DFT results

compound & space group & case & method & remark & energy of substitution [eV] \\
\hline
hexagonal intermetallic TiPtGa & P6$_{3}$/mmc & Zr substitutional on Ti (ZrTi), 1 in 12 & DFT-PBEsol & - & -0.16 \\
stibnite (antimony trisulfide) & - & Hg substitutional on Sb (HgSb) (3-fold site), 1 in 16 & DFT (LDA) & doubtful: it includes the strain energy of another functional's geometry & 1.16 \\
tetragonal copper aluminum iodide CuAlI$_{4}$ & I$\bar{4}$ & Si substitutional on Al (SiAl), 1 in 5 & MACE-MPA-0 (machine-learned potential) & - & 2.05 \\
antiferrodistortive strontium titanate & - & Ir substitutional on Ti (IrTi), 1 in 8 & DFT-PBEsol & - & 7.59 \\
monoclinic thorium indium lead telluride ThIn$_{2}$PbTe$_{4}$ & P2/m & Sb substitutional on Te (SbTe) (next to 3 In, 2 Pb and 1 Th), 1 in 16 & DFT-r2SCAN & - & 1.23 \\
hexagonal intermetallic Mo$_{2}$Ru$_{3}$Ni$_{3}$ & P$\bar{6}$m2 & Ag substitutional on Ru (AgRu), 1 in 9 & DFT (LDA) & doubtful: it includes the strain energy of another functional's geometry & 1.35 \\
tetragonal intermetallic La$_{2}$Au$_{3}$ZnGa$_{4}$ & P$\bar{4}$m2 & Al substitutional on Ga (AlGa) (site 1 of 3), 1 in 16 & PET-OMat-S (machine-learned potential) & - & -0.23 \\
monoclinic ZrPS & C2/m & Te substitutional on S (TeS), 1 in 10 & DFT (LDA) & doubtful: it includes the strain energy of another functional's geometry & 2.39 \\
monoclinic intermetallic Nb$_{5}$Ru & C2/m & Ta substitutional on Nb (TaNb) (site 1 of 3), 1 in 20 & DFT-r2SCAN & - & -0.10 \\
CoHfF6 & Fm-3m & Cr substituting for Co, 1 in 4 & DFT-PBEsol & doubtful: the run may have ended in a false, metastable or unconverged electronic or spin state & -1.87 \\
orthorhombic NaCNS & Pnma & P substitutional on S (PS), 1 in 8 & AM05 & doubtful: it includes the strain energy of another functional's geometry & 2.28 \\
V5Se4 & I4/m & Y substituting for V (12-fold site), 1 in 15 & DFT-HSE06 & - & 1.88 \\